PBEsol gives a neutral Ba vacancy (V_Ba) (5-fold site) in Ba2S [P4/nmm, No. 129] (24-atom supercell) a density of states within about 0.4 eV of the Fermi energy of 0.776 states/eV per atom.